First-principles data

amorphous SiO2 with 4.1×10¹⁴ OH/cm², Mo(CO)6 adsorbed on a full inhibitor layer of acetic acid (bound by AcOH + OH* → C2H3O2* + H2O; 3.4 per nm²), less one molecule per cell,, 1.45 nm² cell | rev-vdW-DF2//r2SCAN+rVV10 (remark: not checked against measurements; one patch of a glass that a learned potential made; the slab has a lower form) | adsorption energy of the intact molecule, negative when bound: -0.51 eV